We ran harmonic transition-state theory on RPBE//rev-vdW-DF2 on the dissociation of adsorbed SiF₂CH₃ into adsorbed CH₃ and SiF₂ on the Si-terminated C54 TiSi₂(111) surface and found that its log10 of the forward rate constant in s⁻¹ at 200 °C is 4.6, its log10 of the forward rate constant in s⁻¹ at 300 °C is 5.9, its log10 of the forward rate constant in s⁻¹ at 400 °C is 6.8 and its log10(k_rev/s⁻¹) at 300 °C, per site at unit coverages is 9.5.